First-principles data

Task: estimate the r²SCAN+rVV10 result for TiRuSi2Se6 (R3).
Answer: enthalpy of formation -0.6 eV/atom

Task: estimate the DFT-r2SCAN result for SrNd<sub>3</sub>Te<sub>4</sub> (Pm-3m).
Answer: density 6.46 g/cm³, decomposition energy ΔE<sub>d</sub> (compound minus competing phases) 31 meV atom⁻¹ and density of states at the Fermi energy 0.50 per eV per atom

Task: estimate the r²SCAN, for the best-conducting or the mean polarisation result for MgHf3N4 (Pm-3m) (wavelength: 633, thickness: 10).
Answer: lowest plasmon energy ħω_p (highest-conductivity or averaged polarization) 2.74 eV

Task: estimate the DFT-PBEsol result for Sc<sub>4</sub>Si<sub>7</sub> (Pmm2).
Answer: cell volume per atom 16 Å³/atom